formula & space group & case & functional & remark & result & observed \\
\hline
Ta$_{3}$Al$_{3}$C$_{5}$ & P6$_{3}$/mmc & +1% uniaxial strain along [1-100] & DFT (PBEsol) & - & density of states N(E) averaged over approximately E$_{F}$ ± 0.4 eV 0.262 states/eV per atom; strain energy 1.039 meV per atom; uniaxial normal stress (compression negative) 3.632 GPa & - \\
Pb6O & P-31c & - & DFT (PBE) & - & density of states N(E) averaged over approximately E$_{F}$ ± 0.4 eV 0.467 states/eV per atom & - \\
Hf$_{2}$Zr$_{2}$Ti$_{3}$N$_{7}$ & R3m & +1.5% biaxial strain in the (0001) plane, other dimensions held & r²SCAN+rVV10 & - & density of states N(E) averaged over approximately E$_{F}$ ± 0.4 eV 0.347 states/eV per atom & - \\
TaWTi$_{6}$C$_{8}$ & P2/m & - & PW91 & - & density of states N(E) averaged over approximately E$_{F}$ ± 0.4 eV 0.263 states/eV per atom & - \\
GeSi3C3Sn & Pm & - & DFT (PBE) & - & density of states N(E) averaged over approximately E$_{F}$ ± 0.4 eV 0.119 states/eV per atom & - \\
Au3AgSn4 & Pmma & on the lattice of Au3CuSn4 & MS2 & - & density of states N(E) averaged over approximately E$_{F}$ ± 0.4 eV 0.348 states/eV per atom & - \\
Ti$_{6}$CN$_{5}$ & C2/m & +1.5% biaxial strain in the (100) plane & LAK & - & density of states N(E) averaged over approximately E$_{F}$ ± 0.4 eV 0.356 states/eV per atom & - \\
Si$_{8}$CGe$_{7}$ & Amm2 & -1% uniaxial strain along [100] & GFN1-xTB (tight binding) & - & density of states N(E) averaged over approximately E$_{F}$ ± 0.4 eV 0.085 states/eV per atom; strain energy 0.763 meV per atom; uniaxial normal stress (compression negative) -1.149 GPa & - \\
TaSiC$_{2}$ & P6$_{3}$mc & - & DFT (PBE) & - & density of states N(E) averaged over approximately E$_{F}$ ± 0.4 eV 0.349 states/eV per atom & - \\
WCo & Pm$\bar{3}$m & - & r2SCAN meta-GGA & - & density of states N(E) averaged over approximately E$_{F}$ ± 0.4 eV 0.764 states/eV per atom; maximum zone-centre phonon frequency ω$_{max}$ of the modelled cell 221.8 1/cm; maximum local spin moment 1.756 μB & - \\
BiInH6 & I4/mmm & - & DFT (PBEsol) & - & density of states N(E) averaged over approximately E$_{F}$ ± 0.4 eV 0.109 states/eV per atom & - \\
ZrTa$_{2}$C$_{3}$ & P2$_{1}$/m & +1% uniaxial strain along [001], other dimensions held & DFT (PBEsol) & - & density of states N(E) averaged over approximately E$_{F}$ ± 0.4 eV 0.288 states/eV per atom; strain energy 1.925 meV per atom; uniaxial normal stress (compression negative) 5.337 GPa & - \\
Fe$_{5}$Si$_{3}$ & P6$_{3}$/mcm & -2% biaxial strain in the (0001) plane & PW91 & - & density of states N(E) averaged over approximately E$_{F}$ ± 0.4 eV 0.923 states/eV per atom; spin polarization near the Fermi level -29.61 %; maximum local spin moment 1.616 μB & unstrained Fe5Si3 (Mn5Si3 type, P63/mcm): ordered moment = 1.55 μB (for Fe, other of two inequivalent Fe sites) \\
Ti3MoS8 & P-6m2 & on the lattice of W3MoS8 & TPSS & - & density of states N(E) averaged over approximately E$_{F}$ ± 0.4 eV 0.266 states/eV per atom & - \\
Ga$_{5}$AlN$_{5}$Sb & P3m1 & - & vdW-DF & - & density of states N(E) averaged over approximately E$_{F}$ ± 0.4 eV 0.109 states/eV per atom & - \\
Li$_{2}$Ag$_{3}$F$_{6}$ & C2/m & on the lattice of Li2Cu3F6 & DFT (PBE) & doubtful: the average over energy may be far from the value at the Fermi level itself, and can even change the other way & density of states N(E) averaged over approximately E$_{F}$ ± 0.4 eV 0.461 states/eV per atom & - \\